Computed values

| formula | case | functional | remark | result |
|---|---|---|---|---|
| H-decorated V_Ga near the Al₂O₃/GaN(0001) interface | 0.8 Å from the Al₂O₃/Ga-face GaN(0001) interface (interface 1), on the GaN side | HISS | one site in one model; a metastable level in HSE06; a broken-symmetry spin state; the same calculation in HSE06 missed its lab check | transition level above valence band of GaN (0/-1) 1.60 eV |
| O vacancy with added H near the interface of SiO₂ on the polar faces of GaN | 5.8 Å deep in a-SiO₂ on Ga-face GaN (0001), interface 1 | hybrid DFT (HSE06) | one site in one model; the passivant doesn't stay bonded at the defect; the defect moves or rebonds away from this site; this method missed its lab check | transition level above valence band of GaN (+3/+1) 1.96 eV |
| H_i near the Si₃N₄/GaN interfaces (polar faces of GaN) | Si₃N₄/GaN(0001̄) (N face) interface 2, 2.5 Å into the GaN, 1 N bonded at q = +1, 2 Ga bonded at q = -1 | HISS | one site in one model; a metastable level in HSE06; the H stays a proton, with its electrons on the stack's own atoms; the same calculation in HSE06 missed its lab check | transition level above valence band of GaN (+1/0) 3.74 eV; transition level above valence band of GaN (0/-1) 3.25 eV |
| V_GaH_2 complex near the Al₂SiO₅/GaN(0001) interface | 3.5 Å from the Al₂SiO₅/Ga-face GaN(0001) interface (interface 1), on the GaN side | DFT (r2SCAN) | one site in one model; includes a wider rearrangement of the stack; an unsure charge correction; the same calculation in HSE06 missed its lab check | transition level above valence band of GaN (+4/+3) 0.19 eV; transition level above valence band of GaN (+3/0) 0.67 eV; transition level above valence band of GaN (+3/-1) 0.71 eV |
| near-interface interstitial H atom in the pseudomorphic Al₀.₅Ga₀.₅N-on-GaN(0001) stack | 2.6 Å into the Al0.5Ga0.5N from interface 2, the N face, (000-1), of GaN against Al0.5Ga0.5N, bonded to 1 Ga + 1 N at charge +1, bonded to 1 Al + 2 Ga at charge -1 | HISS | one site in one model; a metastable level in HSE06; the same calculation in HSE06 missed its lab check | transition level above valence band of GaN (0/-1) 2.14 eV |
| V_O near the HfO₂/GaN(0001) interface | amorphous HfO₂ on GaN(0001̄) (N face), interface no. 2, 3.5 Å from the interface into the HfO₂, site with 4 Hf nearest neighbours | HISS | one site in one model; one charge is only metastable; includes a wider rearrangement of the stack; a nearby site is lower; a lower state of another sort isn't counted; not converged with the cell's size; a lower structure may be missing; the same calculation in HSE06 missed its lab check | transition level above valence band of GaN (+2/+1) 5.42 eV |
| V_Al near the interface of coherently strained Al₀.₂₅Ga₀.₇₅N on GaN(0001) | 4.2 Å deep on the Al₀.₂₅Ga₀.₇₅N side of interface 1 with Ga-polar (0001) GaN, 4 N neighbours | DFT (r2SCAN) | one site in one model; the same calculation in HSE06 missed its lab check | transition level above valence band of GaN (0/-1) 0.99 eV; transition level above valence band of GaN (-1/-2) 1.37 eV; transition level above valence band of GaN (-2/-3) 1.67 eV |